- europium titanate (Pm-3m, cubic), at 12 GPa: DFT (PBE) (remark: doubtful) D(E) averaged from about 0.2 eV below to about 0.2 eV above E_F 0.224 states/eV per atom, spin polarization near the Fermi level 65.56 %
- Ni₂CoFeSi₈ (P4mm, tetragonal): PET-OMat-S (machine-learned potential) single-crystal elastic constant C44 60.81 GPa, ν (Hill average) 0.345, isotropic aggregate V_P 6.598 km/s, transverse elastic wave velocity in the polycrystal 3.212 km/s, θ_D from elastic constants 456.7 K
- ordered GaAs₀.₂₅Sb₀.₇₅ (R3m, rhombohedral), +4.5% biaxial strain in the (0001) plane, other dimensions held: MACE-MPA-0+D3(BJ) (machine-learned potential) total energy per atom referenced to zero strain 41.66 meV atom⁻¹, average in-plane stress (tensile positive) 4.948 GPa
- ZnPdBe₄ (F-43m, cubic), on the lattice of Be4CuZn: DFT (PBE) mean nearest-neighbour (NN) spacing 2.274 Å, ⟨d⟩ from the Pd site to its 16 NNs 2.555 Å
- vacancy-ordered double perovskite cesium hexachlorostannate: DFT (PBE) (remark: doubtful) direction-averaged hole mass m_h (harmonic mean) 2.288 m₀
- Mg3SbBi (P3m1), +0.8% biaxial strain in the (0001) plane: r2SCAN meta-GGA total energy per atom referenced to zero strain 1.103 meV atom⁻¹, average in-plane stress (tensile positive) 0.802 GPa
- Pb₂HfBa₃O₉ (Amm2, orthorhombic): DFT (PBEsol) mass per unit volume 8.345 g/cm³, mean nearest-neighbour (NN) spacing 2.270 Å, a 4.246 Å, lattice parameter b 17.98 Å, unit-cell edge length c 5.988 Å, ⟨d⟩ from the Pb site to its 6 NNs 2.143 Å
- Mo₂NbTi (C2/m, monoclinic): DFT-LDA K_0 222 GPa
- AlCaCuAs₂ (Pmmm, orthorhombic): DFT (PBE) mean atomic volume 26 Å3/atom
- MoTl₂O₆ (P-31m, trigonal), on the lattice of In2MoO6: r2SCAN meta-GGA theoretical direct gap E_g,dir 1.960 eV
- Fe₄MgCaO₈ (Pmn2₁, orthorhombic): PBE+U largest local magnetic moment (spin contribution) 4.260 Bohr magnetons
- AlIn₅P₅As (P3m1, trigonal), +2.4% uniaxial strain along [1-100]: DFT (PBEsol) direction-averaged hole mass m_h (harmonic mean) 0.117 m₀, total energy per atom referenced to zero strain 3.954 meV atom⁻¹, σ (uniaxial, tension positive) 2.136 GPa